{"formula": "amorphous indium gallium zinc oxide with an atomic ratio of In:Ga:Zn = 4:2:3", "case": "O atom (neighbours Zn at 1.93 Å (which has 4 O), Zn at 2.01 Å (4 O), In at 2.17 Å (6 O), In at 2.24 Å (6 O)), defect-free, quenched sample 1, 1 eV broadening, energy scale calibrated to ZnO's measured peak", "xc": "LAK with a full core hole on r2SCAN geometries", "remark": "such values missed their lab check; a learned potential made the glass", "O K-edge absorption onset at a cross section of 0.25 Mb [eV]": 531.90, "spectral centroid Ec of the oxygen K-edge absorption in the range 528 to 548 eV [eV]": 538.29, "location of the 1st of 2 maxima in the O K-edge absorption cross-section [eV]": 534.2, "energy position of oxygen K-edge XANES peak 2 of 2 [eV]": 536.4}
{"formula": "amorphous In-Ga-Zn oxide (In:Ga:Zn = 2:3:1)", "case": "O atom (neighbours Ga at 1.85 Å (which has 4 O), Zn at 2.05 Å (5 O), In at 2.24 Å (6 O); 3.04 Å from the defect) at an O vacancy (charge +1; the missing O was bonded to 1 In and 2 Ga; nearest metals Ga at 1.7 Å, In at 2.1 Å, Ga at 2.3 Å, Ga at 3.2 Å and Ga at 3.7 Å)", "xc": "r²SCAN", "remark": "not checked against measurements; a learned potential made the glass; this form is never the stable one in HSE06", "¹⁷O isotropic hyperfine coupling constant [MHz]": -54.0, "smallest-magnitude principal value of the ¹⁷O hyperfine tensor [MHz]": -45.2, "principal ¹⁷O HFCC (middle in magnitude) [MHz]": -45.4, "¹⁷O hyperfine principal value (largest in magnitude) [MHz]": -71.4}
{"formula": "Pb2P3O10", "sg": "Cm", "case": "r2SCAN structure, axes c < a < b", "xc": "LAK + Boltzmann transport with a constant mean free path", "remark": "the same calculation in r2SCAN missed its lab check; a component's sign depends on the scattering that is assumed; so anisotropic that a polycrystal's value can lie far from the mean", "low-field ordinary Hall constant at 295 K, averaged over field directions (positive if hole-like) [×10⁻¹⁰ m³/C]": 5.14}
{"formula": "interstitial Zn in amorphous AlN", "case": "charge 0, mean over cells' lowest sites", "xc": "HSE06 on r2SCAN geometries", "remark": "not checked against measurements; a learned potential made the glass", "solution energy relative to a free zinc atom [eV]": 0.27}